BaNbO(IO3)5 (space group #9) was studied in DFT (r2SCAN), where its oxygen 2p occupation number per atom equals 4.9 and its band center ε_2p − E_VBM of occupied O states equals -2.14 eV.